Simulation summary

Q: What does HSE06-D3(BJ)//r2SCAN+rVV10 give for MoCl5 adsorbed on amorphous Si<sub>3</sub>N<sub>4</sub> slab terminated by F (4.3 per nm²) and NH (4.3 per nm²) (1.16 nm² cell) (remark: not checked against measurements; one patch of a glass that a learned potential made; the slab has a lower form)?
A: The energy change on adsorption of the intact molecule (negative if bound) is -1.16 eV.